We ran HSE06 band edges on the r²SCAN+rVV10 line-up on a shorted capacitor of polar (Pca21) Hf0.5Zr0.5O2 (001) between O-ended IrO2(100) electrodes (8 cation planes thick, ordered alloy, rutile IrO2 strained to fit the film, abrupt single-domain model, polarization counted from cubic fluorite, with 1/2 O added for each outermost cation at its top interface, polarized toward the top interface, reached by spontaneous reversal from the opposite polarity) (remark: this method missed its lab check) and found that its EC − EF at the interface that the polarisation points away from is 4.14 eV, its electron Schottky barrier height with polarization pointing toward the interface is 3.12 eV, its hole SBH at the interface on the tail side of the polarization vector is 1.62 eV and its hole barrier height for polarization directed toward the interface is 2.64 eV. When Li diffusion via vacancies in tantalum aluminum carbide Ta₂AlC (space group P6₃/mmc) (replacing aluminum, with an aluminum-site vacancy as its partner) is calculated with PBEsol on r²SCAN geometries (remark: the same calculation in r2SCAN missed its lab check; diffusion in real samples may be far faster), the activation energy for diffusion including the vacancy formation energy relative to bulk aluminum is 3.96 eV. We ran HSE on the Ti–Sc complex (Ti_Al–Sc_Al) in wurtzite AlN (space group P6₃mc) (charge -1, spin 1, about Cs symmetry, nucleus: Al with 4 N at 1.85 to 1.92 Å, 3.27 Å from the atom with the most spin, mean of 2 alike) (remark: the isotropic part lacks core polarization) and found that its a_iso(²⁷Al) is 2.79 MHz and its b(²⁷Al) = (A∥ − A_iso)/2 is 0.34 MHz. We ran GGA-PBEsol on a 6-atom W cluster on α-cristobalite SiO2(101) with 2.4 OSiMe3 and 2.4 OH per nm² (lowest form found, unreacted with the surface) (remark: the same calculation in r2SCAN+rVV10 missed its lab check; may include a change of the surface itself; an atom lies within the surface; rests on an intact structure that is metastable against reacting with the surface) and found that its energy per atom above the bulk-metal reference is 3.59 eV, its average binding energy per atom of the supported cluster, free-atom reference (positive = bound) is 5.55 eV and its energy required to break up into separate 4- and 2-atom clusters on the surface is 7.54 eV. When the aqueous cleavage of the Si-N bond of SiCl(OH)2-NHSiH3 (a cluster model of nitride with leftover Cl) by HF2⁻ (explicit solvation by 3 further H2O, 1 mol dm⁻³ etchant, by an associative mechanism) is calculated with LC-ωPBE-D3(BJ)/SMD//B3LYP-D4 (remark: this method missed its lab check), the reactant-complex free energy at 25 °C, referenced to the free reactants is 9.4 kJ mol⁻¹, the G(adduct intermediate) − G(separated reactants) at 25 °C is -0.4 kJ mol⁻¹, the ΔG(isolated reactants → transition state 2) for cleavage of the Si–N bond at 25 °C is 6.9 kJ mol⁻¹ and the free energy of the product complex with respect to the isolated reactants at 25 °C is -36.4 kJ mol⁻¹. When a Zn atom (with a share of the trapped electrons; neighbours O at 1.98, 2.00 and 2.04 Å; nearest metal In at 2.58 Å; 2.99 Å from the defect) at interstitial H (charge -1; as a hydroxyl; nearest metals In at 2.5 Å, In at 2.6 Å, In at 2.6 Å, Ga at 2.7 Å and Zn at 3.0 Å) in amorphous mixed oxide of indium, gallium and zinc in the atomic proportions 5:1:3 is calculated with r²SCAN (remark: such values missed their lab check; a learned potential made the glass; it may ionize in a larger cell; metals trap two of the electrons, and in HSE06 such forms are almost never as stable as charge +1; the sign means little, as η is near 1), the zinc-67 quadrupolar coupling C_Q is 11.0 MHz and the η (EFG) is 0.87. When an O dangling bond (backed by one Si) with added F near the interface of SiO2 on Si(001) (4.0 Å into the a-SiO₂ from interface 1) is calculated with HISS (remark: one site in one model; shallow levels aren't counted; a lower structure may be missing; the passivant doesn't stay bonded at the defect; the defect moves or rebonds away from this site), the ground-state charge state in the p-type limit (EF at the Si VBM) is -1 e and the q(EF = EC), Si is -2 e. When the reaction AlH(CH3)2Cl* + Cu* → AlH(CH3)Cl* + Cu(CH3)* on Al/Cu-terminated η2-CuAl(001) (axes b < c < a) is calculated with optB88-vdW//rev-vdW-DF2 (remark: the same calculation in rev-vdW-DF2 missed its lab check; the saddle is only one stage's, and another may be higher; DFT didn't follow the whole path), the transition-state energy relative to the separately adsorbed reactants is 0.89 eV. We ran r²SCAN+rVV10 on Lu-doped polar orthorhombic HfO₂ (Pca2₁) with Lu on 6.25% of cation sites and charge-compensating vacancies on 1.56% of O sites (single-domain (111) epitaxial film at +2% in-plane biaxial strain, single Hf₃₀Lu₂O₆₃ SQS, 1 ∥ long axis, 3 ∥ polarization defined relative to the fluorite phase) (remark: not checked against measurements) and found that its elastic tensor component C11 is 314 GPa, its elastic tensor component C22 is 383 GPa, its elastic tensor component C33 is 384 GPa, its elastic tensor component C23 is 116 GPa, its elastic tensor component C13 is 84 GPa and its elastic tensor component C12 is 114 GPa. We ran r²SCAN on the vacancy–Si complex (V_O–Si_Hf) in zircon-type HfSiO₄ (defect charge of 0) (remark: such values missed their lab check) and found that its initial-state chemical shift of the oxygen 1s binding energy for one atom 3.7 Å from the centre of the defect, referenced to the perfect lattice is -0.32 eV and its initial-state chemical shift of the O 1s binding energy with respect to the defect-free host, averaged over 2 atoms located 3.8 Å from the center of the defect is -0.39 eV. We ran r²SCAN on an O atom (bonded to 2 Ga and 2 Zn; 3.36 Å from the defect) at an O vacancy (charge +2; the missing O was bonded to 3 Ga and 1 Zn; nearest metals Ga at 2.1 Å, Ga at 2.3 Å, Ga at 2.3 Å, Zn at 2.4 Å and Ga at 3.0 Å) in amorphous In-Ga-Zn oxide (In:Ga:Zn = 1:3:2) (remark: such values missed their lab check; a learned potential made the glass) and found that its NQCC C_Q for ¹⁷O is 0.70 MHz and its η (EFG) is 0.28. When a Ti dopant on a B site in zinc-blende BN (charge 0, spin 1/2, about D2d symmetry, nucleus: Ti with 4 N at 1.85 Å, part of the defect and with the most spin) is calculated with DD-PBE0 on HSE06 geometries, the spin density integrated over the atom's Voronoi cell is 0.842 electrons. We ran ωB97M-V/SMD//B3LYP-D4 on the cleavage of the Si–N bond by aqueous OH⁻ in the SiF₃-N(CH₃)₂ cluster model of SiCN (explicit solvation by 3 further H2O, 1 mol dm⁻³ etchant, by an associative mechanism) (remark: this method missed its lab check; ωB97M-V's Si-N barriers are far below those from measured etch rates) and found that its in vacuo electronic energy contribution to the free energy of activation at 25 °C is -47.3 kJ mol⁻¹, its continuum solvation term of the activation Gibbs energy ΔG‡ at 25 °C is 27.9 kJ mol⁻¹, its ΔZPE term of the free-energy barrier ΔG‡ at 25 °C is 7.5 kJ mol⁻¹, its finite-temperature enthalpy correction to the Gibbs free energy barrier (without ZPVE) at 25 °C is -0.9 kJ mol⁻¹ and its contribution of the entropy of activation to ΔG‡ at 25 °C (−TΔS‡) is 55.3 kJ mol⁻¹. When a surface Zr atom (bonded to 6 O and H; 2.0 Å below the adsorbate-free surface's top heavy atom) beside the adsorbed product of the step O-H* + SiH3(NiPr2) → O-SiH3* + HNiPr2 on hydroxylated m-ZrO₂(1̄11) with 2.3 terminal OH, 2.3 bridging OH and 2.3 H₂O per nm² (adsorbed at an areal density of 0.75/nm²) is calculated with r²SCAN on r²SCAN+rVV10 geometries (remark: the product may have lower forms), the ground-state Bader charge of Zr is 2.65 e and the Bader charge of Zr with the core hole (hole charge included) is 2.69 e. When a surface Hf atom (bonded to 5 O and F, and to O of the adsorbate; 3.3 Å below the adsorbate-free surface's top heavy atom) beside intact adsorbed hexafluoroacetylacetone (enol) on F/a-HfO₂ at 6.7 F atoms nm⁻² (adsorbed at an areal density of 0.84/nm²) is calculated with r²SCAN ΔSCF on r²SCAN+rVV10 geometries (remark: its lab check passed, but had no case like this; one small patch, and a learned potential made the glass; the surface is metastable, as it has a lower form; its calibration, in a metal, may not carry over; a bond of the surface opens; less sure for a transition metal in a compound), the binding energy Eb of the hafnium 4f7/2 level with respect to the vacuum level of the surface without adsorbates (calibrated to one measured line) is 22.40 eV. We ran r²SCAN+rVV10 on the reaction HCl(g) → HCl(surface, split or whole) on diamond(111), with one H on each top C atom, after adsorbing 1.1 HCl per nm² (A = 0.88 nm² per surface cell) (remark: this method missed its lab check on metals; a rebuilt layer, which a real surface needn't reach) and found that its average ΔE of reaction over the coverage range from zero to the present coverage is 2.74 eV. We ran r²SCAN on interstitial hydrogen close to the interface of a HfO₂/SiO₂ bilayer on (001)-oriented Si₀.₇₅Ge₀.₂₅ biaxially strained to the Si lattice constant (0.6 Å into the Si0.75Ge0.25 from interface 1, the upper (001) face of Si0.75Ge0.25 against SiO2, bonded to 2 Si at charge +1, bonded to 1 Si at charge -1) (remark: one site in one model; shallow levels aren't counted; its rebonding leaves an atom further out short of a bond) and found that its equilibrium trap charge state with the Fermi level at Ev of Si₀.₇₅Ge₀.₂₅ is 1 e and its stable charge q at the Si₀.₇₅Ge₀.₂₅ conduction-band edge Fermi level position is -1 e. When the Be–Mn complex (Beᵢ–Mn_Ga) in wurtzite GaN (space group P6₃mc) (lowest-energy structure taken separately for each charge) is calculated with r²SCAN (remark: not checked against measurements), the lowest eigenvalue of the elastic dipole tensor in charge state +1, with the Fermi level at the VBM (positive for lattice expansion) is 8.5 eV, the intermediate principal component of the defect elastic dipole in charge state +1, Fermi energy at the valence-band maximum, positive for a defect that expands the host is 10.5 eV and the largest principal value of the elastic dipole tensor in charge state +1 with the Fermi level at the VBM (positive for lattice expansion) is 13.8 eV. We ran rev-vdW-DF2 on Mo(PF₃)₆* on H-precovered Mo(110), 4.6 H nm⁻² (lateral cell area: 1.75 nm²) (remark: this method missed its lab check on clean surfaces; a ligand is bound by another atom than usual; it binds differently on the clean surface) and found that its adsorption energy relative to that on the clean surface (positive = destabilized) is -0.22 eV. When a (111) superlattice of rock-salt MgO and CaO (2 and 2 cation planes in turn, stress-free, space group R-3m) is calculated with DD-PBE0 on r²SCAN+rVV10 geometries (remark: not checked against measurements), the theoretical E_gap is 6.7 eV. We ran r²SCAN+rVV10 on an As interstitial in Ge₄SeS₃ (space group P1̄) (ordered phase of the alloy) and found that its net atomic charge of As from Bader analysis, defect charge state +3 is 0.25 e and its net atomic charge of As from Bader analysis, defect charge state -1 is -0.11 e. When CdTe (F-43m) with Li on 3.12% of the Cd sites (4.5×10²⁰ cm⁻³) (periodic array of neutral dopants, at the undoped r2SCAN+rVV10 lattice, no spin-orbit coupling) is calculated with TASK on r²SCAN geometries (remark: not checked against measurements), the rms hole–impurity matrix element times supercell volume at momentum transfer 0.48 Å⁻¹, 0.18 eV from the band edge is 20 eV Å³. We ran r²SCAN on an O atom (bonded to 1 In and 3 Zn; 3.17 Å from the defect) at an O vacancy (charge 0; the missing O was bonded to 1 In, 1 Ga and 1 Zn; nearest metals Ga at 1.7 Å, Zn at 1.9 Å, In at 2.4 Å, Zn at 3.0 Å and Zn at 3.5 Å) in amorphous mixed oxide of indium, gallium and zinc in the atomic proportions 4:2:3 (remark: such values missed their lab check; a learned potential made the glass) and found that its NQCC C_Q for ¹⁷O is -1.63 MHz and its η (EFG) is 0.38. When a W atom (in F5W; bonded to 5 F, and to O of the surface) of the adsorbed product of the step O-H* + WF6 → O-WF5* + HF on hydroxylated bixbyite In2O3(111), with 3.4 bridging OH per nm² (coverage 0.56 per nm²) is calculated with r²SCAN ΔSCF on r²SCAN+rVV10 geometries (remark: not checked against measurements; the product may have lower forms; less sure, as electrons probably drifted into a level that the hole pulls down; less sure for a transition metal in a compound), the W 4f7/2 binding energy shift relative to W bonded to 6 F in gas-phase WF₆ is -4.70 eV and the final-state contribution to the W 4f7/2 core-level shift relative to W bonded to 6 F in gas-phase WF₆ is -2.49 eV. When an O atom (bonded to 3 In and 1 Zn; 3.60 Å from the defect) at interstitial H (charge -1; as a hydroxyl; nearest metals Zn at 2.4 Å, Zn at 2.7 Å, Zn at 2.7 Å, In at 2.8 Å and In at 2.9 Å) in a-In-Zn-O (cation ratio In:Zn = 2:1) is calculated with r²SCAN (remark: such values missed their lab check; a learned potential made the glass; it may ionize in a larger cell; metals trap two of the electrons, and in HSE06 such forms are almost never as stable as charge +1; includes a lasting rearrangement of the glass; the sign means little, as η is near 1), the NQCC C_Q for ¹⁷O is 2.16 MHz and the η (EFG) is 0.94. We ran r²SCAN+rVV10 on the reaction Si2H6(g) → SiH3* + SiH3* (dissociative adsorption; SiH3 goes to the Sb atom and SiH3 to the Ga atom) at two bonded surface atoms (bare Ga and bare Sb) on clean (110)-oriented GaSb surface (lateral cell area of 1.58 nm²) and found that its interatomic distance of the newly created Si-Sb bond in the reaction product is 2.56 Å and its interatomic distance of the newly created Si-Ga bond in the reaction product is 2.40 Å. When the reaction Mo((CH3)3CNH)((CH3)3CN)N* + H* → Mo((CH3)3CN)N* + (CH3)3CNH2* on Mo/N-terminated β-Mo2N(001) is calculated with optB88-vdW//rev-vdW-DF2 (remark: the same calculation in rev-vdW-DF2 missed its lab check; the barrier may be far too high, as the path may not begin at the reactant's lowest pose; only an estimate, as no saddle converged), the transition-state energy relative to the separately adsorbed reactants is 1.92 eV. When gaseous GaH3(NCMe) (name: (acetonitrile)trihydridogallium) is calculated with binary-encounter-Bethe (BEB) theory on Hartree-Fock orbitals with an ωB97M-V threshold (remark: this method missed its lab check), the peak electron-impact total ionization cross section (TICS) is 10.3 Å². When the protolytic ligand substitution of HfF₄(g) with (CH₃)₂NNH₂(g) that produces Hf(CH₃N(CH₃)NH)F₃(g) and releases HF(g) is calculated with PBE0-D3(BJ)//ωB97X-D3(BJ) (remark: the same calculation in ωB97M-V missed its lab check on transition metals' reaction enthalpies), the ΔH of reaction at 298 K is 49.7 kJ mol⁻¹. We ran r²SCAN+rVV10//rev-vdW-DF2 on the reaction Zr(CH3O)(MeCp)2(CH3)* → Zr(CH3O)(MeCp)2* + CH3* on Al-terminated D023-ZrAl3(110) (remark: this method puts whole depositions too far uphill) and found that its ΔE of reaction with adsorbates at infinite separation is -0.66 eV. When an N atom (in C8H21N2Si; bonded to 2 C and Si, and to Cu of the surface) of reacted SiH2(NEt2)2 (split into C8H21N2Si (on Cu and O) and H (on Cu)) on clean Cu₂O(111) slab (adsorbed at an areal density of 0.81/nm²) is calculated with HSE06 ΔSCF on r²SCAN+rVV10 geometries (remark: not checked against measurements; another termination may be more stable; the surface is metastable, as it has a lower form; includes a rearrangement of the slab; other products may be lower), the N 1s CLS vs. N bonded to 2 C and Si in gaseous SiH2[N(C2H5)2]2 is 1.36 eV. We ran r²SCAN on HSE06 geometries on the Zr–Ca complex (Zr_Y–Ca_Y) in cubic Y₂O₃ (space group Ia3̄) (charge +1, spin 1/2, on the Y site with 6 O at a mean 2.28 Å and the Y site with 6 O at a mean 2.28 Å, about C1 symmetry, nucleus: Y with 6 O at 2.17 to 2.54 Å, 2.54 Å from the atom with the most spin) and found that its spin density integrated over the atom's Voronoi cell is -0.004 electrons.